According to transition-state theory on r2SCAN+rVV10 (no better than guessing on published processes), the initial uptake of HfCl4 after the inhibitor (dimethylamino)trimethylsilane (100 Pa; a full layer wherever it stays) on clean (111) surface of copper in comparison with amorphous SiO2 bearing 4.1 OH per square nanometer (gas-phase precursor at a pressure of 10 Pa) (remark: this method missed its lab check on sticking probabilities; first steps on ideal surfaces, not a film's selectivity; one patch of a glass that a learned potential made; the limits are for a further step that takes 1 s or no time; the slab has a lower form; this approach missed its lab check on selectivity; uptake on SiO2 may be too high) has a lower limit of log10 r_uptake(Cu(111)) − log10 r_uptake(SiO2) at 150 °C of 10.7, a lower limit of log10 r_uptake(Cu(111)) − log10 r_uptake(SiO2) at 250 °C of 6.5, an upper limit of log10 of the uptake rate on Cu(111) over that on SiO2 at 150 °C of 13.7 and an upper limit of log10 of the uptake rate on Cu(111) over that on SiO2 at 250 °C of 12.0.